Calculated properties

Task: estimate the DFT (r2SCAN) result for hydrogen trapped by the iridium vacancy in orthorhombic iridium monosilicide (IrSi) (Pnma, #62) (hydrogen with 1 Ir and 1 Si in its coordination shell).
Answer: energy quantum of the softest of the three localised hydrogen vibrations with the host held fixed 68 meV, energy quantum of the second-highest of the three localised hydrogen vibrations with the host held fixed 88 meV and ħω_max of the three H modes (fixed host) 247 meV

Q: What does DFT (r2SCAN) give for H interstitial migration in cubic gold dialuminide (AuAl2) (Fm-3m, #225) (H surrounded by 2 Al and 2 Au at the rate-determining saddle point for three-dimensional diffusion)?
A: The energy ħω of the lower of the two H modes transverse to the diffusion path (frozen lattice) is 42 meV and the higher H vibrational frequency ħω normal to the jump path in a rigid host lattice is 206 meV.

Task: estimate the DFT (r2SCAN) result for interstitial H in IrO2 (P42/mnm) (most stable site, H next to 1 O).
Answer: energy quantum of the softest of the three localised hydrogen vibrations with the host held fixed 122 meV, energy quantum of the second-highest of the three localised hydrogen vibrations with the host held fixed 141 meV and ħω_max of the three H modes (fixed host) 390 meV

Task: estimate the DFT (r2SCAN) result for hydrogen trapped by the molybdenum vacancy in cubic trimolybdenum silicide (Mo3Si) (Pm-3n, #223) (hydrogen with 3 Mo and 1 Si in its coordination shell).
Answer: energy quantum of the softest of the three localised hydrogen vibrations with the host held fixed 124 meV, energy quantum of the second-highest of the three localised hydrogen vibrations with the host held fixed 132 meV and ħω_max of the three H modes (fixed host) 170 meV

Q: What does DFT (r2SCAN) give for the point defect H_i in cubic wolfram (W) (Pm-3n, #223) (ground-state configuration, H adjacent to 4 W)?
A: The energy quantum of the softest of the three localised hydrogen vibrations with the host held fixed is 134 meV, the energy quantum of the second-highest of the three localised hydrogen vibrations with the host held fixed is 170 meV and the ħω_max of the three H modes (fixed host) is 170 meV.

Q: What does DFT (r2SCAN) give for one hydrogen atom captured by a single vacancy in hexagonal zirconium (Zr) (P63/mmc, #194) (nearest neighbors of H: 3 Zr)?
A: The energy quantum of the softest of the three localised hydrogen vibrations with the host held fixed is 88 meV, the energy quantum of the second-highest of the three localised hydrogen vibrations with the host held fixed is 122 meV and the ħω_max of the three H modes (fixed host) is 173 meV.

Q: What does DFT (r2SCAN) give for the point defect H_i in trigonal tantalum heminitride (Ta2N) (P-31m, #162) (other low-energy H position, 6 Ta + 2 N coordination, distance to nearest ideal Ta site 2.14 Å)?
A: The energy quantum of the softest of the three localised hydrogen vibrations with the host held fixed is 65 meV, the energy quantum of the second-highest of the three localised hydrogen vibrations with the host held fixed is 66 meV and the ħω_max of the three H modes (fixed host) is 142 meV.

Q: What does DFT (r2SCAN) give for H interstitial migration in hexagonal AlCTi2 (P63/mmc, #194) (highest saddle point for diffusion in the (001) plane, H coordinated by 1 Al and 2 Ti)?
A: The energy ħω of the lower of the two H modes transverse to the diffusion path (frozen lattice) is 181 meV and the higher H vibrational frequency ħω normal to the jump path in a rigid host lattice is 199 meV.

Q: What does DFT (r2SCAN) give for H interstitial migration in orthorhombic rhodium monosilicide (RhSi) (Pnma, #62) (highest TS for [010] diffusion, H coordination: 1 Rh + 2 Si)?
A: The energy ħω of the lower of the two H modes transverse to the diffusion path (frozen lattice) is 68 meV and the higher H vibrational frequency ħω normal to the jump path in a rigid host lattice is 209 meV.

Q: What does DFT (r2SCAN) give for the point defect H_i in cubic platinum dialuminide (PtAl2) (Fm-3m, #225) (ground-state configuration, H adjacent to 1 Pt)?
A: The energy quantum of the softest of the three localised hydrogen vibrations with the host held fixed is 43 meV, the energy quantum of the second-highest of the three localised hydrogen vibrations with the host held fixed is 43 meV and the ħω_max of the three H modes (fixed host) is 231 meV.